DFT results

According to HSE06, trigonal Ta4VCN4 (P3m1, No. 156) has an electronic density of states near the Fermi level (within about 0.2 eV) of 0.197 states/eV per atom.
According to r2SCAN+D3(BJ)-ATM, TiPtSe4 (P-3m1) has an electronic density of states near the Fermi level (within about 0.2 eV) of 0.211 states/eV per atom.